formula & space group & theory & rms displacement along one axis at 298 K (Sr) [Å] & rms displacement along one axis at 298 K (Ca) [Å] & rms displacement along one axis at 298 K (As) [Å] \\
\hline
As2Ca2Sr & P-3m1, trigonal & r2SCAN+rVV10 & 0.111 & 0.107 & 0.102 \\